| compound | space group | case | functional | r_min(N–Zn), charge state q = 0 [Å] | N displacement from the ideal lattice site, charge state 0 [Å] |
|---|---|---|---|---|---|
| MgZn₃Se₄ | P-43m | N-on-Se substitution, chemically ordered alloy | r2SCAN | 1.91 | 0.12 |